VW4Ge3Si7 (space group Cm), neutral v_Si (site 6 of 7), 30-atom cell by r²SCAN → density of states N(E) averaged over approximately EF ± 0.4 eV 0.348 states/eV per atom
ordered MoS1.5Te0.25Se0.25, ultrathin sheet by LDA (remark: doubtful) → electron affinity χ 4.55 eV
ordered GaTe0.5Se0.375S0.125 (space group P3m1), neutral V_Se (site 1 of 3), 48-atom cell by r2SCAN+D3(BJ) → average outward movement of the atoms coordinating the defect site -0.092 angstrom, maximum change in position of a host atom 0.706 angstrom
Sr3CaZn2N4 (space group Amm2) by HSE06@PBE → theoretical electronic band gap 1.77 eV
ordered Cs0.75K0.25AgO (space group Imm2) by HSE (remark: doubtful: it includes the strain energy of another functional's geometry) → mixing energy relative to CsAgO and KAgO in the I4/mmm structure 12.94 meV atom⁻¹
Na3AgLi4S4 (space group P-43m) by GGA-PBE → enthalpy of formation -1.03 eV atom⁻¹
ordered GaP0.8As0.2 (space group Cm), (010) facet, 3.9 Å film by GLLB-SC → theoretical electronic band gap 3.00 eV; vs measured: bulk GaP0.8As0.2 (alloy, F-43m): band gap 2.06 eV (polycrystal, indirect, photovoltaic and luminescence)
MgCd5Te6 (space group P3m1), Zn substituting for Cd (site 4 of 5), 1 in 15 by GGA-PBEsol → substitution energy E_sub 0.03 eV